DFT results

[DFT (r2SCAN)] Mg3Cd2HgSe6 [P3m1], same cell size and shape as Mg3Cd2HgS6: calculated band gap = 1.36 eV
[hybrid DFT (HSE06)] Ag2SnGeTe4 [Fmm2] (remark: doubtful): calculated band gap = 0.31 eV
[DFT-LDA] MoCo4 [I4/m]: calculated band gap = 0.00 eV
[DFT (r2SCAN)] HfTi2SiC4 [P3m1]: mean electron effective mass = 0.67 electron masses
[hybrid DFT (HSE06)] Ti4TaWAl6 [C2/m]: volume = 15.8 Å³ per atom
[DFT (PBEsol)] Ta2CrMn2Re [C2/m]: longitudinal speed of sound in a polycrystal = 5.186 km/s, transverse speed of sound in a polycrystal = 2.512 km/s, elastic Debye temperature = 350.3 K
[vdW-DF-cx] Au3In [P4/mmm]: calculated band gap = 0.00 eV
[r²SCAN+rVV10] SnGeTe3 [R-3]: lowest optical phonon at the zone centre (negative if imaginary) = 37.21 cm⁻¹
[DFT (PBEsol)] Tl2PbI3Cl [Cm]: formation energy = -0.83 eV per atom
[DFT (PBEsol)] SnGe2STe2 [P3m1], under 2 GPa pressure: volume = 24.4 Å³ per atom
[hybrid DFT (HSE06)] Ga2Al3S8 [C2/m]: formation energy = -0.89 eV per atom
[DFT (r2SCAN)] NaBaCaAgBr6 [R3]: volume = 32.8 Å³ per atom